Calculated properties

* non-crystalline Si3N4 with 4.3 surface NH2 and 4.3 surface NH per square nanometer, reaction N-H* + APTES → N-Si(OEt)2(C3H8N)* + EtOH (APTES = (3-aminopropyl)triethoxysilane), A = 1.16 nm², P = 10 Pa: transition-state theory on ωB97M-V//r²SCAN+rVV10 (remark: r2SCAN+rVV10 missed its lab check on sticking probabilities; a higher saddle may lie on the way; an unconfirmed saddle; an upper limit; crowded by its periodic images; from a constrained structure, not a true saddle; its edge-sharing tetrahedra may be unusually reactive; one patch of a glass that a learned potential made; the slab has a lower form; with estimated vibrations) log10(r_net / s⁻¹) per site at 150 °C, competing reactions neglected -6.6, log10(r_net / s⁻¹) per site at 250 °C, competing reactions neglected -6.2, log10(r_net / s⁻¹) per site at 350 °C, competing reactions neglected -5.9, log10(r_net / s⁻¹) per site at 450 °C, competing reactions neglected -5.7
* bare W(110), reaction HfCp2Me2 → Hf(C5H5)2Me* + Me* (HfCp2Me2 = bis(cyclopentadienyl)dimethylhafnium) at a full inhibitor layer of aniline (bound by aniline → C6H6N* + ½ H2; 2.7 per nm²), less one molecule per cell,, 1.48 nm² cell, gas at 10 Pa: transition-state theory on r²SCAN+rVV10 (remark: not checked against measurements; a lower path may exist; the product can fall back, so it assumes a further step that takes 1 s; with estimated vibrations) log10(r_net / s⁻¹) per site at 150 °C, competing reactions neglected -4.0, log10(r_net / s⁻¹) per site at 250 °C, competing reactions neglected -6.4, log10(r_net / s⁻¹) per site at 350 °C, competing reactions neglected -8.0